DFT results

1. Co<sub>2</sub>AgPd (No. 10): EAM (force field) volume 14 Å³/atom